DFT results

compound & space group & system & observed & theory & remark & magnetic moment per atom [μB per atom] \\
\hline
Ru3Co2Ni & Cmmm & - & - & DFT (PBEsol) & - & 0.33 \\
hexagonal CoCu & P$\bar{6}$m2, no. 187 & ε$_{biax}$ = +1.6% in the (10$\bar{1}$0) plane & - & DFT (PBE) & - & 0.80 \\
cubic CaZrFe$_{4}$ & F$\bar{4}$3m, no. 216 & - & - & rev-vdW-DF2 & - & 0.89 \\
hexagonal LuFeO$_{3}$ & P6$_{3}$cm, no. 185 & uniaxial [0001] strain of -2.4% & unstrained LuFeO3 (orthoferrite, Pnma): saturation moment per atom = 0.0108 μB (in a saturating field, weak ferromagnetic moment of canted antiferromagnet) & RPBE & - & 0.86 \\
monoclinic CoZrNb$_{2}$O$_{8}$ & P2, no. 3 & - & - & PBE+U & - & 0.25 \\
tetragonal Fe$_{2}$PtPd & I4/mmm, no. 139 & - & - & LAK & - & 1.75 \\
monoclinic Co$_{8}$Si$_{3}$Ge & Pm, no. 6 & AFM, alternating (010) planes & - & DFT (PBEsol) & doubtful & 0.00 \\
tetragonal MgMn$_{3}$Te$_{4}$ & P$\bar{4}$m2, no. 115 & - & - & hybrid DFT (HSE06) & - & 0.00 \\